First-principles data

crystal  case  functional  remark  free-energy increase ΔG at 25 °C between the two states identified by ωB97M-V as setting the barrier [kJ mol⁻¹]
aqueous cleavage of the Si-O bond of Si(CH=CH2)(OH)2-OSiH3 (a cluster model of a low-k film or a silane's monolayer) by acid hydrolysis with H3O⁺  with 3 extra explicit water molecules and 1 M etchant, via an associative route  B3LYP-D4/C-PCM  this method missed its lab check; a structure keeps a stray imaginary mode; probably too high, as the hydronium must stay beside the bond  98.7
OH⁻ attack in water that cleaves the Si–O bond of Si(OH)3-OGe(OH)3 (a molecular model of SiGe oxide)  with 3 extra explicit water molecules and 1 M etchant, via an associative route  B3LYP-D4/C-PCM  this method missed its lab check  67.8
the aqueous cleavage of the Si-F bond of Si(SiH3)3-F (a cluster model of silicon after a halogen's etch) by OH⁻  4 further explicit waters, etchant at 1 mol/L, associative path  B3LYP-D4/C-PCM  this method missed its lab check  6.6
aqueous-phase scission of the gallium–oxygen bond in Ga(OH)2(H2O)-OGa(OH)2(H2O) (a molecular model for Ga2O3) by the F⁻ ion  3 additional explicit H₂O, etchant at 1 mol L⁻¹, path starting with binding of the new group at the metal center  B3LYP-D4/C-PCM  this method missed its lab check; the metal has fewer neighbors than in many solids, so may react far more easily than its film; the metal may hold too few waters; ωB97M-V's barriers on metals are below measured ones; forms with a further bridge, which can be much lower, were left out  22.8